At the r2SCAN level, orthorhombic RbMn₂P₂H in Cmcm shows a net magnetic moment of 0.0 μB/atom.

According to r2SCAN, orthorhombic CsGd₂F₇ in Cmmm (remark: the magnetic order is undecided) has a largest atomic moment of 6.85 μB, a magnetisation of 0.87 T and a lead of parallel spins over the best other order of 0.0 meV per magnetic atom.

At the r2SCAN+U level, beta-Co₂P₂O₇ shows a largest atomic moment of 2.63 μB, a magnetisation of 0.00 T and a lead of parallel spins over the best other order of -2 meV per magnetic atom.

At the a learned potential, which relaxed it where DFT didn't level, monoclinic MgCl₂O₈ in P2₁/c shows a volume, as a learned potential alone relaxes it of 12.69 Å³ per atom, a formation energy, as a learned potential alone relaxes it of -0.567 eV per atom and an energy above rivals, as a learned potential alone relaxes it of 81 meV per atom.